Computed values

Formula  System  Functional  Remark  Log10 of the binding constant at 25 °C
aqueous complex-formation reaction Mn(C$_2$H$_4$NO$_2$)(H$_2$O)$_4$⁺ + C$_2$H$_4$NO$_2$⁻ = Mn(C$_2$H$_4$NO$_2$)$_2$(H$_2$O)$_2$⁰ + 2 H$_2$O  ligand, in any protonation state: glycinate  LC-ωPBE-D3(BJ)/SMD//B3LYP-D4 with no outer waters  the same calculation in ωB97M-V/SMD missed its lab check; the method's mean absolute error on like measurements is 10.4 log units  9.9